Simulation summary

formula; symmetry; case; theory; remark; result
reaction Rh(acac)(CO)2* + H* → Rh(CO)2* + Hacac* on Si-terminated MnP-type RhSi(011) (axes b < a < c); -; Hacac: acetylacetone (enol), acac: acetylacetonate; harmonic transition-state theory on rev-vdW-DF2; "this method missed its lab check on barriers; only an estimate, as no saddle converged"; "log10 of the forward rate constant in s⁻¹ (200 °C, per site at unit coverages) 6.6; log10 of the forward rate constant in s⁻¹ (300 °C, per site at unit coverages) 7.8; log10 of the forward rate constant in s⁻¹ (400 °C, per site at unit coverages) 8.7; log10 of the backward rate constant in s⁻¹ (300 °C, per site at unit coverages) 5.0"
ZnInGaO₄ (indium gallium zinc oxide); R3m, No. 160; Hf_Zn, ordered model, charge +2, no free-carrier scattering, 1e20 defects/cm³, averaged over directions; r²SCAN + T-matrix and Boltzmann transport; "this method missed its lab check on dopants that give free carriers; the defect's scattering is probably a little low; the real, disordered material conducts heat much less well"; lattice thermal conductivity at 300 K (with only the defect's force-constant change) 22.4 W/(m K)